{"compound": "ZrTiTaN3", "space_group": "#156", "method": "DFT-PBEsol", "near-Fermi-level density of states (DOS, window half-width ≈ 0.2 eV) [states/eV per atom]": 0.400}
{"compound": "TaNb3P4", "space_group": "#25", "system": "ε_biax = +2.4% in the (010) plane", "method": "DFT-r2SCAN", "calculated E_gap [eV]": 0.00}